Task: estimate the OFR2 result for monoclinic ordered Cs₀.₅K₀.₅SbO₂ in C2 (remark: doubtful: it relaxed to a cell whose proportions differ from the given one's by over 8%).
Answer: atomic volume 22 Å^3/atom

Task: estimate the DFT (PBEsol) result for monoclinic BaBeGeO₄ in Cm (remark: without LO-TO splitting).
Answer: highest optical phonon frequency at Γ 861 cm^-1

Q: What does LAK give for tetragonal Ba₂HgP₂ (barium mercury phosphide) in I4/mmm?
A: The harmonic mean of the directional hole effective masses is 0.515 m₀.

Q: What does hybrid DFT (HSE06) give for tetragonal SrPd₂SiP in I4mm?
A: The atomic volume is 18 Å^3/atom.

Task: estimate the DFT (PBEsol) result for trigonal ordered PbGe₀.₅Si₀.₅ in P3m1.
Answer: density of states within about 0.2 eV of the Fermi energy 0.383 states/eV per atom

Task: estimate the MS2 result for orthorhombic TiGe (titanium germanide) in Immm.
Answer: density of states within about 0.2 eV of the Fermi energy 0.793 states/eV per atom

Task: estimate the DFT (r2SCAN) result for orthorhombic intermetallic Ti₆Mn₃TlIn₂ in Cmmm.
Answer: D_calc 7.649 g/cm³, ⟨dNN⟩ 2.667 Å, lattice parameter along the a axis 4.347 Å, lattice parameter b 13.04 Å, c-axis length 6.788 Å and In–neighbour distance averaged over the 12 closest atoms 2.997 Å

Q: What does optB88-vdW give for rhombohedral CaCd₂Zn₂S₅ (calcium cadmium zinc sulfide) in R3m?
A: The harmonic mean of the directional hole effective masses is 0.495 m₀.